First-principles data

[HSE] monoclinic Zr2HfN3 in P21/m: D(E) averaged from about 0.4 eV below to about 0.4 eV above E_F = 0.261 states/eV per atom